Simulation summary

Formula  Functional  Remark  ion-clamped dielectric constant  Total static dielectric constant
glassy Se0.54Sb0.27Si0.19  r2SCAN+rVV10  a learned potential made the glass  7.43  13.5
glassy silicon yttrium boron oxynitride (Si0.45Y0.35B0.2O1.255N0.314)  r2SCAN+rVV10  a learned potential made the glass  3.13  9.82
glassy SnZnOx (Sn:Zn = 73:27)  r2SCAN+rVV10  a learned potential made the glass  4.31  15.1
glassy Se0.36Si0.35Ge0.29  r2SCAN+rVV10  a learned potential made the glass  11.1  14.1